Simulation summary

| Compound | Space group | System | Method | Remark | Result |
|---|---|---|---|---|---|
| Ta3Nb3As2P4 | Imm2 | neutral point defect Nb(Ta) (next to 6 P), 48-atom host supercell | r2SCAN+SOC | - | density of states within about 0.4 eV of the Fermi level 0.191 states/eV per atom |
| wurtzite InN | P63mc | Mn substituting for In, 1 in 18 | DFT-LDA | - | computed gap between filled and empty levels 0.000 eV |
| Mg3HfNi4 | P4/mmm | - | GAM | doubtful: it includes the strain energy of another functional's geometry | formation energy -0.2 eV/atom |
| Ta4Ga2C | Pbam | (1 0 0) surface, 7.2 Å slab | GAM | doubtful: it includes the strain energy of another functional's geometry | surface energy 2.6 J/m2 |
| ordered BaSi0.25Ge1.75 | R3 | - | PET-OMAD-S (machine-learned potential) | - | volume 27 Å³/atom |
| As4Se3O4 | Amm2 | - | r2SCAN+rVV10 | - | density of states within about 0.4 eV of the Fermi level 0.076 states/eV per atom |
| Fe5GaGe2 | I4/mmm | neutral point defect Ge(Ga), 32-atom host supercell | rev-vdW-DF2 | - | density of states within about 0.4 eV of the Fermi level 0.788 states/eV per atom; spin polarisation near the Fermi level 7.23 %; net spin moment of the cell 12.75 μB; largest spin moment on one atom 2.406 μB |
| Ca4Zn2Al | R-3m | - | DFT-LDA | without LO-TO splitting | highest zone-center phonon frequency 240 cm-1 |
| IrRh2In3 | - | (010) surface slab, around 13 Å thick, {110} surface in the parent cubic setting, substitutional Zn on the outermost In sites | SG4 | - | computed band gap 0.0 eV |
| Ba6AgN | R-3 | neutral point defect V(Ag), 32-atom host supercell | GGA-PBEsol | - | density of states within about 0.4 eV of the Fermi level 1.238 states/eV per atom |
| Sr2SO5 | C2 | - | r2SCAN meta-GGA | - | bulk modulus 61 GPa |
| PdAgO3 | Cmmm | neutral point defect Pd(Ag) (8-fold site), 30-atom host supercell | GGA-PBEsol | doubtful: the average over energy may be far from the value at the Fermi level itself, and can even change the other way | density of states within about 0.4 eV of the Fermi level 0.417 states/eV per atom |
| Ti4VAl2C3 | R3m | N substituting for C (site 2 of 3), 1 in 12 | HSE06 hybrid DFT | - | substitution energy -2.0 eV |
| ZnCd5S2SeTe3 | Cm | - | GGA-PBEsol | - | mean electron effective mass 0.06 m_e |
| Li5CuO4 | C2/m | - | TM | doubtful: it includes the strain energy of another functional's geometry | formation energy -1.6 eV/atom |
| ordered Mg0.5Zn0.5Pd | P4/mmm | neutral point defect Pd(Zn), 32-atom host supercell | GGA-PBEsol | - | density of states within about 0.4 eV of the Fermi level 0.253 states/eV per atom |
| Fe2CoPt3 | P2/m | (001) surface, 13.0 Å film | GGA-PBEsol | - | density of states within about 0.2 eV of the Fermi level 0.908 states/eV per atom; spin polarisation near the Fermi level -54.62 %; largest spin moment on one atom 3.063 μB |
| ordered Mg0.5Zn1.5AgF5 | Cm | - | PET-MAD-S 1.6 (machine-learned potential) | - | shear modulus (Hill average) 22.28 GPa; Young's modulus (Hill average) 60.54 GPa; highest zone-centre vibration of the computed cell 498.5 cm⁻¹; energy of mixing from Mg2AgF5 and Zn2AgF5 in the Cmcm structure 1.428 meV/atom; Poisson's ratio (Hill average) 0.359; longitudinal speed of sound in a polycrystal 4.448 km/s |
| U2N2Te | I4/mmm | (1 0 1) surface, 3.7 Å slab | GGA-PBEsol | - | mean distance to the nearest neighbour 2.306 Å; distance between the film's outermost nuclei 1.939 Å; shortest distance between two atoms 2.124 Å |
| Zn3STe2 | Cc | - | GLLB-SC | - | hole mass (harmonic mean over directions) 0.309 m_e |
| huebnerite MnWO4 | - | neutral point defect V(O) (next to 1 Mn and 2 W), 24-atom host supercell | r2SCAN meta-GGA | - | mean outward shift of the defect site's first shell of neighbours 0.005 Å; largest shift of a host atom 0.135 Å |
| V3FeGaSe8 | R3m | neutral point defect v(Se) (next to 1 Fe and 2 V), pure-element reservoirs, 26-atom supercell | PET-OMat-S (machine-learned potential) | - | formation energy 2.7 eV |
| Ti8Ta2C5 | P-1 | V substituting for Ti (site 2 of 4), 1 in 16 | GGA-PBEsol | - | lattice constant a 3.055 Å; lattice constant b 5.915 Å; lattice constant c 10.99 Å; mean distance from the doped site to its 3 nearest neighbours 2.009 Å; change in volume per atom -0.825 % |
| LaZnAsN | P63mc | neutral point defect V(N), pure-element reservoirs, 32-atom supercell | N12 | doubtful: it includes the strain energy of another functional's geometry | formation energy -1.4 eV |